First-principles data

Q: What does r2SCAN+rVV10 give for Pnma NiSi(001) on Pn-3m Cu2O(110) (remark: this method failed a lab check: work of separation)?
A: The separation work is 2.22 J m-2.

Q: What does r2SCAN+rVV10 give for the Fe (110)–C (001) (diamond structure) interface (remark: this method failed its lab check)?
A: The ideal work of separation (W$_{sep}$) is 4.11 J m-2, the min(W$_{sep}$, 2γ_metal) is 4.11 J m-2 and the contact angle is 63 deg.
In experiments on Fe on C (graphite), the work of adhesion is 3.06 J/m² (1823 K, liquid metal, contact angle).

Task: estimate the r2SCAN+rVV10 result for the Tl (0001)–Hf-terminated SrHfO$_{3}$ (010) (orthorhombic perovskite type) interface (remark: this method failed a lab check: a work of adhesion's change between two substrates).
Answer: ideal work of separation (W$_{sep}$) 0.64 J m-2, min(W$_{sep}$, 2γ_metal) 0.64 J m-2 and contact angle 69 deg

Task: estimate the r2SCAN+rVV10 result for the TiN (001)–LiNbO$_{3}$ (11$\bar{2}$0) (lithium niobate type) interface (remark: this method failed a lab check: a work of adhesion's change between two substrates).
Answer: ideal work of separation (W$_{sep}$) 1.67 J m-2, min(W$_{sep}$, 2γ_metal) 1.67 J m-2 and contact angle 94 deg

Task: estimate the r2SCAN+rVV10 result for the Ta (110)–LiCl (001) (rock salt type) interface (remark: this method failed a lab check: a work of adhesion's change between two substrates).
Answer: ideal work of separation (W$_{sep}$) 0.46 J m-2, min(W$_{sep}$, 2γ_metal) 0.46 J m-2 and contact angle 147 deg

Q: What does r2SCAN+rVV10 give for NbAs$_{2}$ (10$\bar{1}$) on a NdSb (100) substrate?
A: The separation work is 0.93 J m-2, the shortest nearest-neighbor distance across the interface is 2.88 Å and the ΔΦ (film relative to the substrate) is 1.05 eV.

Q: What does r2SCAN+rVV10 give for Pd$_{5}$B$_{2}$ (11$\bar{1}$) on a LaN (100) substrate (remark: this method failed a lab check: work of separation)?
A: The separation work is 1.87 J m-2.

Task: estimate the r2SCAN+rVV10 result for Cr (111) on a hexagonal La (0001) substrate.
Answer: separation work 2.98 J m-2, shortest nearest-neighbor distance across the interface 2.73 Å and ΔΦ (film relative to the substrate) 0.50 eV

Q: What does r2SCAN+rVV10 give for MgI$_{2}$ (0001) on a Sc$_{4}$C$_{3}$ (110) substrate?
A: The separation work is 0.43 J m-2, the shortest nearest-neighbor distance across the interface is 3.04 Å and the interface dipole potential is 0.23 eV.

Q: What does r2SCAN+rVV10 give for Rh$_{2}$P (110) on a cubic GaN (110) substrate (remark: this method failed a lab check: work of separation)?
A: The separation work is 1.95 J m-2.

Task: estimate the r2SCAN+rVV10 result for Ge (111) on a V$_{2}$O$_{5}$ (001) substrate.
Answer: separation work 1.21 J m-2, shortest nearest-neighbor distance across the interface 1.85 Å and interface dipole potential -2.52 eV

Task: estimate the r2SCAN+rVV10 result for Sr$_{2}$ZnN$_{2}$ (001) on a Ca$_{4}$Al$_{6}$O$_{13}$ (100) substrate.
Answer: separation work 1.52 J m-2, shortest nearest-neighbor distance across the interface 1.81 Å and interface dipole potential -0.06 eV

Task: estimate the r2SCAN+rVV10 result for SnO$_{2}$ (100) on a CaSb$_{2}$O$_{6}$ (11$\bar{2}$0) substrate.
Answer: separation work 1.63 J m-2, shortest nearest-neighbor distance across the interface 1.92 Å and interface dipole potential -0.07 eV

Task: estimate the r2SCAN+rVV10 result for LuS (100) on a Lu$_{2}$WO$_{6}$ (100) substrate (remark: this method failed a lab check: work of separation).
Answer: separation work 2.05 J m-2

Task: estimate the r2SCAN+rVV10 result for P63/mmc CrSb(0001) on Fm-3m ZrO2(111) (remark: this method failed a lab check: work of separation).
Answer: separation work 1.23 J m-2

Q: What does r2SCAN+rVV10 give for Bi$_{2}$O$_{2}$Se (112) on a ScAl$_{3}$N$_{4}$ (010) [wurtzite (11-20)] substrate?
A: The separation work is 1.00 J m-2, the shortest nearest-neighbor distance across the interface is 1.78 Å and the interface dipole potential is 0.11 eV.

Task: estimate the r2SCAN+rVV10 result for LaYO$_{3}$ (100) on a Ba$_{2}$ZnO$_{3}$ (001) substrate.
Answer: separation work 1.21 J m-2, shortest nearest-neighbor distance across the interface 2.33 Å and interface dipole potential 1.33 eV

Task: estimate the r2SCAN+rVV10 result for Immm Ti3B4(001) on Fm-3m Na2S(110) (remark: this method failed a lab check: work of separation).
Answer: separation work 1.03 J m-2

Q: What does r2SCAN+rVV10 give for TaRuSb (110) on an As$_{2}$Se$_{3}$ (010) substrate?
A: The separation work is 1.44 J m-2, the shortest nearest-neighbor distance across the interface is 2.47 Å and the interface dipole potential is -0.20 eV.

Q: What does r2SCAN+rVV10 give for Pt$_{2}$B (0001) on a MgS (100) substrate (remark: this method failed a lab check: work of separation)?
A: The separation work is 1.37 J m-2.

Task: estimate the r2SCAN+rVV10 result for Hf$_{3}$Te$_{2}$ (001) on a ZnSe (100) substrate (remark: this method failed a lab check: work of separation).
Answer: separation work 0.33 J m-2

Q: What does r2SCAN+rVV10 give for Mg$_{2}$NF (001) on a PbZrO$_{3}$ (001) substrate?
A: The separation work is 2.61 J m-2, the shortest nearest-neighbor distance across the interface is 1.97 Å and the interface dipole potential is -0.63 eV.

Q: What does r2SCAN+rVV10 give for PrMg$_{2}$ (100) on a VN (100) substrate?
A: The separation work is 1.51 J m-2, the shortest nearest-neighbor distance across the interface is 2.21 Å and the ΔΦ (film relative to the substrate) is -0.69 eV.

Task: estimate the r2SCAN+rVV10 result for Cu$_{2}$HgSiS$_{4}$ (110) on a ZnGeN$_{2}$ (100) substrate.
Answer: separation work 0.99 J m-2, shortest nearest-neighbor distance across the interface 1.72 Å and interface dipole potential 0.15 eV

Task: estimate the r2SCAN+rVV10 result for the Au (001)–Al$_{2}$SiO$_{5}$ (101) (andalusite type) interface (remark: this method failed a lab check: a work of adhesion's change between two substrates).
Answer: ideal work of separation (W$_{sep}$) 0.82 J m-2, min(W$_{sep}$, 2γ_metal) 0.82 J m-2 and contact angle 114 deg

Q: What does r2SCAN+rVV10 give for Bi$_{3}$Se$_{4}$ (0001) on a Ni$_{2}$Ge (101) substrate?
A: The separation work is 1.47 J m-2, the shortest nearest-neighbor distance across the interface is 2.27 Å and the ΔΦ (film relative to the substrate) is -0.13 eV.

Q: What does r2SCAN+rVV10 give for Zr$_{5}$Al$_{3}$C (10$\bar{1}$0) on a Fe (110) substrate?
A: The separation work is 3.89 J m-2, the shortest nearest-neighbor distance across the interface is 2.45 Å and the ΔΦ (film relative to the substrate) is -0.43 eV.

Task: estimate the r2SCAN+rVV10 result for BaB$_{2}$Se$_{6}$ (001) on a ZnSnAs$_{2}$ (100) substrate.
Answer: separation work 0.28 J m-2, shortest nearest-neighbor distance across the interface 2.78 Å and interface dipole potential -0.34 eV

Task: estimate the r2SCAN+rVV10 result for TiW (100) [bcc (100)] on a MgO (100) substrate (remark: this method failed a lab check: work of separation).
Answer: separation work 1.03 J m-2

Task: estimate the r2SCAN+rVV10 result for GdGaO$_{3}$ (001) on a Ba$_{3}$V$_{2}$O$_{8}$ (01$\bar{1}$2) substrate.
Answer: separation work 1.46 J m-2, shortest nearest-neighbor distance across the interface 2.29 Å and interface dipole potential 1.20 eV

Q: What does r2SCAN+rVV10 give for Fe (110) on an InBO$_{3}$ (10$\bar{1}$1) substrate (remark: this method failed a lab check: work of separation)?
A: The separation work is 1.83 J m-2.

Q: What does r2SCAN+rVV10 give for CuAu$_{3}$ (111) on a BaAgSb (0001) substrate (remark: this method failed a lab check: work of separation)?
A: The separation work is 0.90 J m-2.